1. W2MoS6, 2D form, uniaxial ΔL/L_0 = +2.4% along the in-plane direction orthogonal to a shortest lattice vector: DFT (PBEsol) transverse in-plane strain ε_trans -0.471 %
2. InTeI, sheet, +3% uniaxial strain along a shortest lattice vector: DFT (PBE) transverse in-plane strain ε_trans -0.794 %
3. HfTiSe2Te2, 2D form, uniaxial Δa/a_0 = +0.5%, with a the shortest lattice vector: DFT (PBE) transverse in-plane strain ε_trans -0.113 %
4. Mo2ReS5Se, sheet, +2% uniaxial strain along a shortest lattice vector: DFT (PBEsol) transverse in-plane strain ε_trans -0.465 %
5. Ti2SSe3, 2D form, uniaxial ΔL/L_0 = +1.5% along the in-plane direction orthogonal to a shortest lattice vector: DFT-LDA transverse in-plane strain ε_trans -0.264 %
6. HfTiS2Se2, sheet, +1.6% uniaxial strain along a shortest lattice vector: DFT (PBE) transverse in-plane strain ε_trans -0.335 %
7. VOBr, sheet, +2% uniaxial strain along a shortest lattice vector: DFT (PBE) transverse in-plane strain ε_trans -0.722 %
8. WS2, 2D form, uniaxial Δa/a_0 = +3%, with a the shortest lattice vector: DFT (PBE) transverse in-plane strain ε_trans -0.406 %
9. Bi4S3Te3, 2D form, uniaxial ΔL/L_0 = +2% along the in-plane direction orthogonal to a shortest lattice vector: DFT (PBEsol) transverse in-plane strain ε_trans -0.470 %
10. Sb4S3SeTe2, 2D form, uniaxial Δa/a_0 = +1%, with a the shortest lattice vector: DFT (PBEsol) transverse in-plane strain ε_trans -0.278 %
11. PbSnCl4, 2D form, uniaxial Δa/a_0 = +4%, with a the shortest lattice vector: DFT (PBE) transverse in-plane strain ε_trans -1.041 %
12. MoTe2, 2D form, uniaxial ΔL/L_0 = +0.75% along the in-plane direction orthogonal to a shortest lattice vector: DFT (PBE) transverse in-plane strain ε_trans -0.622 %
13. As4P3Br3, sheet, -1.2% uniaxial strain along a shortest lattice vector: DFT (PBE) transverse in-plane strain ε_trans 0.180 %
14. VSnS4, 2D form, uniaxial ΔL/L_0 = +2% along the in-plane direction orthogonal to a shortest lattice vector: DFT (PBEsol) transverse in-plane strain ε_trans -0.598 %
15. SnGeSSe, 2D form, uniaxial Δa/a_0 = +2%, with a the shortest lattice vector: DFT (PBEsol) transverse in-plane strain ε_trans -1.565 %
16. Cr3CoS4Br4, sheet, -1.2% uniaxial strain along a shortest lattice vector: DFT (PBEsol) transverse in-plane strain ε_trans 0.147 %